BaTa2O6 [Pbam] by SOGGA -> energy of formation -3.03 eV per atom
Be2Sn2P3Bi [C2] by PBEsol+D3(BJ) (remark: doubtful: it includes the strain energy of another functional's geometry) -> energy of formation -0.06 eV per atom
Lu2NS [R3m] by r2SCAN+SOC -> energy of formation -2.03 eV per atom
Sr2MnTeO6 [I4/m] by r2SCAN+rVV10 (remark: not the ground state; doubtful: it includes the strain energy of another functional's geometry) -> energy of formation -2.40 eV per atom
Hf2Au3Cu [P4mm] by MACE-MPA-0 (machine-learned potential) -> energy of formation -0.47 eV per atom
MgCd2SbClI2 [Pm] by MACE-MPA-0 (machine-learned potential) -> energy of formation -0.76 eV per atom
Sr3CaS2O2 [Cmmm] by HSE06 hybrid DFT (remark: doubtful: it includes the strain energy of another functional's geometry) -> energy of formation -2.28 eV per atom
CoGe2 [Pnnm] by LAK (remark: doubtful: it includes the strain energy of another functional's geometry) -> energy of formation 0.28 eV per atom
Hf2ZrMoSe8 [C2/m] by rVV10 (remark: not the ground state) -> energy of formation -1.01 eV per atom
ReVB2 [Amm2] by RPA@r2SCAN -> energy of formation -0.55 eV per atom
Au2Ag2Al [I4/mmm] by HSE06 hybrid DFT -> energy of formation -0.20 eV per atom
In4GaSb5 [R3m] by GGA-PBEsol -> energy of formation -0.07 eV per atom